Calculations on Ag<sub>3</sub>BrI<sub>2</sub> in P-3m1, no. 164 with WC yield a ΔE<sub>f</sub> of -0.36 eV/atom.
With PBE, we obtain for CaRuO<sub>2</sub>Se in P4/mmm, no. 123 (at the lattice parameters of CaRuO<sub>2</sub>S) (remark: doubtful) a spin polarization P close to the Fermi level of 14.39 % and a highest spin magnetic moment among all atomic sites of 0.303 μB.